Computed values

Within r²SCAN molecular dynamics, the C knock-on in SiC (F-43m) (struck atom bonded to 4 Si, 184 atoms per cell, 0 K, momentum transfer along [-0.2 -1 -0.57], 29° off the direction to a bonded atom, Si lying 1.6 Å downrange at a lateral offset of 0.9 Å) is found to have a peak displacement of the struck atom (88.7 eV recoil) of 7.58 angstrom. Within r²SCAN molecular dynamics, the W knock-on in WSe₂ (tungsten selenide) (2H stacking, CN = 6 (Se), N = 150 atoms, T = 0 K, lattice from r2SCAN+rVV10, recoil tilted ~3° from [0001], 48° from the vector to a bonded atom, impact parameter b = 0.2 Å for the Se 4.9 Å downrange) is found to have a peak displacement of the struck atom (6.91 eV recoil) of 0.85 angstrom, a peak displacement of the struck atom (11.9 eV recoil) of 1.28 angstrom, a peak displacement of the struck atom (14.3 eV recoil) of 1.57 angstrom, a peak displacement of the struck atom (15.7 eV recoil) of 1.87 angstrom and a peak displacement of the struck atom (17.2 eV recoil) of 2.97 angstrom. The Te knock-on in Sb₂Te₃ (tetradymite structure, PKA bonded to 3 Sb, 140-atom supercell at 0 K, r2SCAN+rVV10 lattice, recoil along [0.09 0.91 -1 0.08], 16° from the nearest bond direction, impact parameter 0.8 Å with the Sb atom 2.9 Å ahead) was studied in r²SCAN molecular dynamics, where its peak displacement of the struck atom (6.91 eV recoil) equals 1.20 angstrom, its peak displacement of the struck atom (11.9 eV recoil) equals 1.74 angstrom, its peak displacement of the struck atom (14.3 eV recoil) equals 2.20 angstrom, its peak displacement of the struck atom (15.7 eV recoil) equals 2.58 angstrom and its peak displacement of the struck atom (17.2 eV recoil) equals 2.86 angstrom. The Al knock-on in AlF₃ (aluminum fluoride) (α-AlF₃, 6 F neighbours, 176-atom supercell at 0 K, PKA direction [-0.28 1 -0.72 -0.28], 24° from the closest bond direction, impact parameter 0.8 Å with the F atom 1.6 Å ahead) was studied in r²SCAN molecular dynamics, where its peak displacement of the struck atom (42.8 eV recoil) equals 4.53 angstrom, its peak displacement of the struck atom (51.4 eV recoil) equals 5.09 angstrom, its peak displacement of the struck atom (61.6 eV recoil) equals 5.31 angstrom, its peak displacement of the struck atom (67.5 eV recoil) equals 5.33 angstrom and its peak displacement of the struck atom (74 eV recoil) equals 5.02 angstrom.